DFT results

[PET-OMAD-S (machine-learned potential)] Cu2AuAl in P4/mmm (remark: without LO-TO splitting): top zone-centre optical mode = 286 cm^-1
[DFT (r2SCAN)] NbCr5 in Cmmm: density of states within about 0.2 eV of the Fermi energy = 0.589 states/eV per atom
[DFT-PBEsol] trigonal ordered Hg0.25Zn0.75Se0.75Te0.25 in P3m1, no. 156 (remark: without LO-TO splitting): top zone-centre optical mode = 221 cm^-1
[hybrid DFT (HSE06)] monoclinic ordered Mg0.5Cd0.5S0.75Se0.25 in C2, no. 5: enthalpy of formation = -1.12 eV atom⁻¹
[AM05] tetragonal La3N2Sn in I4/mmm, no. 139: enthalpy of formation = -1.19 eV atom⁻¹
[hybrid DFT (HSE06)] monoclinic Sc2Se2SnTe2 in C2, no. 5, C2 ordering: computed energy gap = 1.16 eV
[PET-OMat-S (machine-learned potential)] tetragonal Ag2BaSiSn in I4mm, no. 107: G_Hill = 26.36 GPa, VRH Young's modulus = 67.63 GPa, elastic modulus C11 = 87.44 GPa, elastic modulus C12 = 24.58 GPa, elastic modulus C13 = 41.23 GPa, elastic modulus C33 = 78.63 GPa
[DFT-PBEsol] orthorhombic CoPdPt4 in Pmmm, no. 47, lattice fixed to that of PdCoNi4: total magnetic moment per atom = 0.30 Bohr magnetons per atom